With r2SCAN+D3(BJ), we obtain for orthorhombic tridymite (silicon dioxide) [C222$_{1}$, #20] (+4.5% uniaxial strain along [010]) an energy relative to the unstrained cell of 7.021 meV/atom and a uniaxial stress, positive in tension of 3.724 GPa.